Simulation summary

According to r²SCAN, Co interstitial in a-La₂Hf₂O₇ (net charge -1, mean of per-cell minimum-energy sites) (remark: this method missed its lab check; a learned potential made the glass) has a nearest-neighbor distance of Co of 1.86 Å.